When the gas-phase protolysis MoHCp(CO)3 + HI → MoHI(CO)3 + CpH is calculated with transition-state theory with Eckart tunneling on PBE0-D3(BJ)//ωB97X-D3(BJ) (remark: the same calculation in ωB97M-V missed its lab check on rates), the log10 of the rate constant in cm³ molecule⁻¹ s⁻¹ (100 °C, high-pressure limit) is -31.6, the log10 of the rate constant in cm³ molecule⁻¹ s⁻¹ (200 °C, high-pressure limit) is -27.8, the log10 of the rate constant in cm³ molecule⁻¹ s⁻¹ (300 °C, high-pressure limit) is -25.3 and the log10 of the rate constant in cm³ molecule⁻¹ s⁻¹ (400 °C, high-pressure limit) is -23.5. When the gas-phase protolysis Si(CH3)3(N(CH3)2) + HBr → SiBr(CH3)2(N(CH3)2) + CH4 is calculated with transition-state theory with Eckart tunneling on PBE0-D3(BJ)//ωB97X-D3(BJ) (remark: the same calculation in ωB97M-V missed its lab check on rates), the log10 of the rate constant in cm³ molecule⁻¹ s⁻¹ (100 °C, high-pressure limit) is -28.0, the log10 of the rate constant in cm³ molecule⁻¹ s⁻¹ (200 °C, high-pressure limit) is -25.0, the log10 of the rate constant in cm³ molecule⁻¹ s⁻¹ (300 °C, high-pressure limit) is -23.1 and the log10 of the rate constant in cm³ molecule⁻¹ s⁻¹ (400 °C, high-pressure limit) is -21.7. We ran transition-state theory with Eckart tunneling on PBE0-D3(BJ)//ωB97X-D3(BJ) (ωB97X-V for some structures) on the protonolysis channel of the gas-phase ReCl₅ + (CH₃)₃CNH₂ reaction leading to Re((CH₃)₃CNH)Cl₄ + HCl (remark: the same calculation in ωB97M-V missed its lab check on rates; strong spin-orbit coupling is left out) and found that its log10 of the rate constant in cm³ molecule⁻¹ s⁻¹ (100 °C, high-pressure limit) is -15.1, its log10 of the rate constant in cm³ molecule⁻¹ s⁻¹ (200 °C, high-pressure limit) is -15.1, its log10 of the rate constant in cm³ molecule⁻¹ s⁻¹ (300 °C, high-pressure limit) is -15.0 and its log10 of the rate constant in cm³ molecule⁻¹ s⁻¹ (400 °C, high-pressure limit) is -15.0. When the gas-phase protolysis Ni(CH2CHCH2)2 + CH3C(O)OH → Ni(CH2CHCH2)(CH3C(O)O) + CH3CHCH2 is calculated with transition-state theory with Eckart tunneling on r2SCAN-D4//ωB97X-D3(BJ) (remark: the same calculation in ωB97M-V missed its lab check on rates), the log10 of the rate constant in cm³ molecule⁻¹ s⁻¹ (100 °C, high-pressure limit) is -15.7, the log10 of the rate constant in cm³ molecule⁻¹ s⁻¹ (200 °C, high-pressure limit) is -15.5, the log10 of the rate constant in cm³ molecule⁻¹ s⁻¹ (300 °C, high-pressure limit) is -15.4 and the log10 of the rate constant in cm³ molecule⁻¹ s⁻¹ (400 °C, high-pressure limit) is -15.3. When the gas-phase abstraction Ni(tmeda)Cl₂ + Cl → Ni(CH₃N(CH₃)CH₂CHN(CH₃)CH₃)Cl₂ + HCl (tmeda: tetramethylethylenediamine) is calculated with transition-state theory with Eckart tunneling on r2SCAN-D4//ωB97X-D3(BJ) (remark: not checked against measurements; spin-contaminated; part of the path wasn't followed, so the barrier may be higher; overstated, as the saddle lies below the reactants), the log10 of the rate constant in cm³ molecule⁻¹ s⁻¹ (100 °C, high-pressure limit) is -9.4, the log10 of the rate constant in cm³ molecule⁻¹ s⁻¹ (200 °C, high-pressure limit) is -9.4, the log10 of the rate constant in cm³ molecule⁻¹ s⁻¹ (300 °C, high-pressure limit) is -9.3 and the log10 of the rate constant in cm³ molecule⁻¹ s⁻¹ (400 °C, high-pressure limit) is -9.3. When the protonolysis channel of the gas-phase SnCl₄ + (CH₃)₂NNH₂ reaction leading to Sn(CH₃N(CH₃)NH)Cl₃ + HCl is calculated with transition-state theory with Eckart tunneling on ωB97M-V//ωB97X-D3(BJ) (remark: this method missed its lab check on rates), the log10 of the rate constant in cm³ molecule⁻¹ s⁻¹ (100 °C, high-pressure limit) is -21.9, the log10 of the rate constant in cm³ molecule⁻¹ s⁻¹ (200 °C, high-pressure limit) is -20.4, the log10 of the rate constant in cm³ molecule⁻¹ s⁻¹ (300 °C, high-pressure limit) is -19.4 and the log10 of the rate constant in cm³ molecule⁻¹ s⁻¹ (400 °C, high-pressure limit) is -18.7. We ran transition-state theory with Eckart tunneling on ωB97M-V//ωB97X-D3(BJ) on the gas-phase protolysis Ta(CH3O)2(OH)3 + H2O → Ta(CH3O)(OH)4 + CH3OH (remark: this method missed its lab check on rates; overstated, as the saddle lies below the reactants) and found that its log10 of the rate constant in cm³ molecule⁻¹ s⁻¹ (100 °C, high-pressure limit) is -13.3, its log10 of the rate constant in cm³ molecule⁻¹ s⁻¹ (200 °C, high-pressure limit) is -13.3, its log10 of the rate constant in cm³ molecule⁻¹ s⁻¹ (300 °C, high-pressure limit) is -13.4 and its log10 of the rate constant in cm³ molecule⁻¹ s⁻¹ (400 °C, high-pressure limit) is -13.3. When the gas-phase ligand exchange BBr3 + Al(N(CH3)2)3 → BBr2N(CH3)2 + Al(N(CH3)2)2Br is calculated with transition-state theory with Eckart tunneling on ωB97M-V//ωB97X-D3(BJ) (remark: not checked against measurements; in ωB97M-V at 300 °C it's limited by collisions, so only an upper bound; overstated, as the saddle lies below the reactants; the pair may be trapped as a complex), the log10 of the rate constant in cm³ molecule⁻¹ s⁻¹ (100 °C, high-pressure limit) is -9.7, the log10 of the rate constant in cm³ molecule⁻¹ s⁻¹ (200 °C, high-pressure limit) is -9.6, the log10 of the rate constant in cm³ molecule⁻¹ s⁻¹ (300 °C, high-pressure limit) is -9.6 and the log10 of the rate constant in cm³ molecule⁻¹ s⁻¹ (400 °C, high-pressure limit) is -9.5. We ran transition-state theory with Eckart tunneling on PBE0-D3(BJ)//ωB97X-D3(BJ) on the gas-phase ligand exchange Ir(Me-amd)(CO)2 + AlH3 → IrH(CO)2 + AlH2(Me-amd) (Me-amd: N,N'-dimethylacetamidinate) (remark: not checked against measurements; in ωB97M-V at 300 °C it's limited by collisions, so only an upper bound; one step's saddle wasn't found in DFT; part of the path wasn't followed, so the barrier may be higher; overstated, as the saddle lies below the reactants; the pair may be trapped as a complex) and found that its log10 of the rate constant in cm³ molecule⁻¹ s⁻¹ (100 °C, high-pressure limit) is -9.4, its log10 of the rate constant in cm³ molecule⁻¹ s⁻¹ (200 °C, high-pressure limit) is -9.3, its log10 of the rate constant in cm³ molecule⁻¹ s⁻¹ (300 °C, high-pressure limit) is -9.3 and its log10 of the rate constant in cm³ molecule⁻¹ s⁻¹ (400 °C, high-pressure limit) is -9.2. We ran transition-state theory with Eckart tunneling on PW6B95-D3(BJ)//ωB97X-D3(BJ) on the gas-phase reaction WCl5 + Si(NH2)(OSiH3)3 → W(NHSi(OSiH3)3)Cl4 + HCl (second reactant: a molecular model of an amino group on oxide; surface modeled: silicon oxynitride) (remark: not checked against measurements; strong spin-orbit coupling is left out) and found that its log10 of the rate constant in cm³ molecule⁻¹ s⁻¹ (100 °C, high-pressure limit) is -16.8, its log10 of the rate constant in cm³ molecule⁻¹ s⁻¹ (200 °C, high-pressure limit) is -16.8, its log10 of the rate constant in cm³ molecule⁻¹ s⁻¹ (300 °C, high-pressure limit) is -16.8 and its log10 of the rate constant in cm³ molecule⁻¹ s⁻¹ (400 °C, high-pressure limit) is -16.7. When the gas-phase proton-transfer reaction TiClI₃ + HCl → TiCl₂I₂ + HI is calculated with transition-state theory with Eckart tunneling on r2SCAN-D4//ωB97X-D3(BJ) (remark: the same calculation in ωB97M-V missed its lab check on rates), the log10 of the rate constant in cm³ molecule⁻¹ s⁻¹ (100 °C, high-pressure limit) is -18.6, the log10 of the rate constant in cm³ molecule⁻¹ s⁻¹ (200 °C, high-pressure limit) is -17.3, the log10 of the rate constant in cm³ molecule⁻¹ s⁻¹ (300 °C, high-pressure limit) is -16.4 and the log10 of the rate constant in cm³ molecule⁻¹ s⁻¹ (400 °C, high-pressure limit) is -15.7. We ran transition-state theory with Eckart tunneling on r2SCAN-D4//ωB97X-D3(BJ) on the gas-phase ligand exchange SiF4 + BCl3 → SiClF3 + BCl2F (remark: not checked against measurements) and found that its log10 of the rate constant in cm³ molecule⁻¹ s⁻¹ (100 °C, high-pressure limit) is -29.8, its log10 of the rate constant in cm³ molecule⁻¹ s⁻¹ (200 °C, high-pressure limit) is -26.4, its log10 of the rate constant in cm³ molecule⁻¹ s⁻¹ (300 °C, high-pressure limit) is -24.2 and its log10 of the rate constant in cm³ molecule⁻¹ s⁻¹ (400 °C, high-pressure limit) is -22.6.